Simulation summary

| compound | symmetry | system | functional | remark | result |
|---|---|---|---|---|---|
| CsTlCl$_3$ | Fm-3m | -3% biaxial strain in the (001) plane, other dimensions held | SevenNet-l3i5 (machine-learned potential) | - | energy relative to the unstrained cell 9.761 meV/atom; mean in-plane stress, positive in tension -1.569 GPa |
| FeCoB$_2$ | Pmc2$_1$ | -3.6% biaxial strain in the (001) plane, other dimensions held | PET-OMat-S (machine-learned potential) | - | energy relative to the unstrained cell 46.67 meV/atom; mean in-plane stress, positive in tension -29.24 GPa |
| WMoSe$_2$Te$_2$ | P3m1 | +2% biaxial strain in the (0001) plane | optB88-vdW | - | energy relative to the unstrained cell 10.15 meV/atom; mean in-plane stress, positive in tension 3.218 GPa |
| Bi2Te3 | - | sheet, +2% biaxial strain in its plane | PBE+D3 | - | energy relative to the unstrained cell 5.975 meV/atom; mean in-plane stress, positive in tension 1.367 N/m |
| SiO$_2$ | P2$_1$2$_1$2$_1$ | -1.5% biaxial strain in the (100) plane | GGA-PBE | - | energy relative to the unstrained cell 1.466 meV/atom; mean in-plane stress, positive in tension -0.917 GPa |
| Sc$_2$TaVO$_8$ | I-4 | -1% biaxial strain in the (001) plane | MACE-MPA-0 (machine-learned potential) | - | energy relative to the unstrained cell 2.595 meV/atom; mean in-plane stress, positive in tension -3.776 GPa |
| MnFe | Pm-3m | +1.5% uniaxial strain along [111] | MEAM (force field) | - | energy relative to the unstrained cell 2.106 meV/atom; uniaxial stress, positive in tension 3.682 GPa |
| ZrTiO4 | P21/m | -0.75% biaxial strain in the (100) plane | SevenNet-l3i5 (machine-learned potential) | - | energy relative to the unstrained cell 1.141 meV/atom; mean in-plane stress, positive in tension -2.171 GPa |
| MoSeS | C2/m | +2% biaxial strain in the (100) plane, other dimensions held | GFN1-xTB (tight binding) | doubtful: it relaxed to a cell whose proportions differ from the given one's by over 8% | energy relative to the unstrained cell 7.962 meV/atom; mean in-plane stress, positive in tension 3.218 GPa |
| RuNiAl$_2$ | P4/mmm | +3.6% uniaxial strain along [001] | GGA-PBE | doubtful: it includes the strain energy of another functional's geometry | energy relative to the unstrained cell 0.690 meV/atom |
| CsKGe$_2$Br$_6$ | Pm | -1% uniaxial strain along [100] | r2SCAN+D3(BJ) | - | energy relative to the unstrained cell 0.261 meV/atom; uniaxial stress, positive in tension -0.218 GPa |
| InGaAlN$_3$ | P3m1 | +1.5% biaxial strain in the (0001) plane, other dimensions held | GGA-PBE | - | energy relative to the unstrained cell 6.056 meV/atom; mean in-plane stress, positive in tension 5.346 GPa |